{"formula": "B18C5N17", "sg": "I-4", "xc": "DFT-PBEsol", "density [g/cm³]": 3.47, "states at Fermi level [per eV per atom]": 0.11}
{"formula": "barium strontium manganese oxide (BaSrMn2O5)", "sg": "Pbam", "xc": "r²SCAN+U", "density [g/cm³]": 5.72, "energy above competing phases [meV/atom]": 11}
{"formula": "TiSe3 (titanium triselenide)", "sg": "P21/m", "xc": "r²SCAN+rVV10", "density [g/cm³]": 5.44, "energy above competing phases [meV/atom]": 11, "cohesive energy [eV/atom]": 4.22}
{"formula": "Li3Ti3Ta5Ir8Si8", "sg": "Amm2", "xc": "DFT-r2SCAN", "density [g/cm³]": 11.25, "energy above competing phases [meV/atom]": 35, "cohesive energy [eV/atom]": 6.52}
{"formula": "MgBaLiSiN3", "sg": "C2/m", "xc": "r²SCAN+rVV10", "density [g/cm³]": 4.29, "energy above competing phases [meV/atom]": 53, "cohesive energy [eV/atom]": 4.67}
{"formula": "Cd8Ag15KSi8Se24S8", "sg": "P1", "case": "nonmagnetic calculation", "xc": "HSEsol", "density [g/cm³]": 5.26}
{"formula": "Sc3V6C8", "sg": "P-31m", "xc": "DFT-r2SCAN", "density [g/cm³]": 4.92, "energy above competing phases [meV/atom]": -16, "cohesive energy [eV/atom]": 6.62, "states at Fermi level [per eV per atom]": 0.16}
{"formula": "nickel bismuth sulfide (Ni26Bi15S16)", "sg": "P1", "xc": "r²SCAN+rVV10", "density [g/cm³]": 8.57, "states at Fermi level [per eV per atom]": 0.35}
{"formula": "ZnGa2GeAsP3", "sg": "P212121", "xc": "DFT-r2SCAN", "density [g/cm³]": 4.47, "energy above competing phases [meV/atom]": 6, "cohesive energy [eV/atom]": 3.39}
{"formula": "Ga(NH3)(NH2)F2", "sg": "Pc", "xc": "r²SCAN+rVV10", "density [g/cm³]": 3.12, "cohesive energy [eV/atom]": 3.75}
{"formula": "Be4PoSe3", "sg": "Pmm2", "xc": "r²SCAN+rVV10", "density [g/cm³]": 5.30, "energy above competing phases [meV/atom]": 51, "cohesive energy [eV/atom]": 3.95}
{"formula": "NaNb8In", "sg": "P4mm", "xc": "r²SCAN+rVV10", "density [g/cm³]": 7.49, "energy above competing phases [meV/atom]": 35, "cohesive energy [eV/atom]": 5.81, "states at Fermi level [per eV per atom]": 1.11}
{"formula": "GaZnCuSrS4", "sg": "P31", "xc": "DFT-r2SCAN", "density [g/cm³]": 4.05, "cohesive energy [eV/atom]": 3.91}
{"formula": "Ba2Na2KH5Br2", "sg": "I4/mmm", "xc": "DFT-r2SCAN", "density [g/cm³]": 3.32, "energy above competing phases [meV/atom]": 48, "cohesive energy [eV/atom]": 2.75}
{"formula": "Co3Pt intermetallic", "sg": "Pmma", "xc": "DFT-r2SCAN", "density [g/cm³]": 12.65, "energy above competing phases [meV/atom]": 64, "cohesive energy [eV/atom]": 5.02, "states at Fermi level [per eV per atom]": 0.70}
{"formula": "Cu15Se8", "sg": "P21", "xc": "DFT-r2SCAN", "density [g/cm³]": 6.79, "energy above competing phases [meV/atom]": 72, "cohesive energy [eV/atom]": 3.51, "states at Fermi level [per eV per atom]": 0.38}
{"formula": "Mo2WC2O2", "sg": "R-3m", "xc": "DFT-r2SCAN", "density [g/cm³]": 9.28, "energy above competing phases [meV/atom]": 39, "cohesive energy [eV/atom]": 6.70, "states at Fermi level [per eV per atom]": 0.17}
{"formula": "Ta3GaAg3KO12", "sg": "P21/m", "xc": "DFT-r2SCAN", "density [g/cm³]": 8.27, "energy above competing phases [meV/atom]": 79, "cohesive energy [eV/atom]": 5.58, "states at Fermi level [per eV per atom]": 0.22}
{"formula": "zinc aluminum tin arsenide (ZnAl2SnAs4)", "sg": "I-4", "xc": "r²SCAN+rVV10", "density [g/cm³]": 4.69, "energy above competing phases [meV/atom]": 4, "cohesive energy [eV/atom]": 3.53}
{"formula": "cobalt tantalum telluride (CoTaTe2)", "sg": "Pmna", "xc": "r²SCAN+rVV10", "density [g/cm³]": 9.11, "energy above competing phases [meV/atom]": 90, "cohesive energy [eV/atom]": 4.88, "states at Fermi level [per eV per atom]": 0.53}
{"formula": "ThCoAsN", "sg": "P4/nmm", "xc": "DFT-r2SCAN", "density [g/cm³]": 9.24, "cohesive energy [eV/atom]": 5.81, "states at Fermi level [per eV per atom]": 0.251}
{"formula": "cesium platinum telluride (Cs2PtTe3)", "sg": "P21/m", "xc": "r²SCAN+rVV10", "density [g/cm³]": 5.83, "cohesive energy [eV/atom]": 3.41}
{"formula": "indium gallium phosphide (In4Ga5P9)", "sg": "I-4m2", "xc": "DFT-r2SCAN", "density [g/cm³]": 4.44, "energy above competing phases [meV/atom]": 28, "cohesive energy [eV/atom]": 3.45}
{"formula": "ZnCu2SiTe4", "sg": "I-4", "xc": "r²SCAN+rVV10", "density [g/cm³]": 5.80, "cohesive energy [eV/atom]": 3.31, "lab value": "ZnCu2SiTe4 (stannite, I-42m): density = 5.77 g/cm³ (300 K, X-ray)"}
{"formula": "Ga2GeSiSe2", "sg": "R-3m", "xc": "r²SCAN+rVV10", "density [g/cm³]": 4.67, "energy above competing phases [meV/atom]": 8, "cohesive energy [eV/atom]": 3.83}
{"formula": "TaNbIr5Zn2 intermetallic", "sg": "C2/m", "xc": "DFT-r2SCAN", "density [g/cm³]": 17.05, "energy above competing phases [meV/atom]": 84, "cohesive energy [eV/atom]": 6.41, "states at Fermi level [per eV per atom]": 0.35}
{"formula": "SrPdCu intermetallic", "sg": "Imma", "xc": "r²SCAN+rVV10", "density [g/cm³]": 7.48, "energy above competing phases [meV/atom]": 32, "cohesive energy [eV/atom]": 3.86, "states at Fermi level [per eV per atom]": 0.25}
{"formula": "Ca(SCN)2 (calcium thiocyanate)", "sg": "C2/c", "xc": "r²SCAN+rVV10", "density [g/cm³]": 2.20, "energy above competing phases [meV/atom]": 188, "cohesive energy [eV/atom]": 5.30}
{"formula": "HfRh3 intermetallic", "sg": "Pm-3m", "xc": "DFT-r2SCAN", "density [g/cm³]": 13.47, "energy above competing phases [meV/atom]": -94, "cohesive energy [eV/atom]": 6.45, "states at Fermi level [per eV per atom]": 0.80}
{"formula": "NdMg2", "sg": "Fd-3m", "xc": "DFT-r2SCAN", "density [g/cm³]": 3.92, "energy above competing phases [meV/atom]": 8, "states at Fermi level [per eV per atom]": 0.94}
{"formula": "ordered Ge0.1Si0.9", "sg": "P-4", "xc": "DFT-r2SCAN", "density [g/cm³]": 2.66, "energy above competing phases [meV/atom]": 3, "cohesive energy [eV/atom]": 4.59}
{"formula": "barium indium selenide (BaInSe)", "sg": "P4/nmm", "xc": "r²SCAN+rVV10", "density [g/cm³]": 5.45, "energy above competing phases [meV/atom]": 109, "cohesive energy [eV/atom]": 4.01, "states at Fermi level [per eV per atom]": 0.08}